| Formula | Symmetry | Functional | Remark | ΔE for release of Mn(s) [eV per Mn atom] |
|---|---|---|---|---|
| MnIr3 | Pm-3m | DFT (r2SCAN) | the crystal is unstable | 0.70 |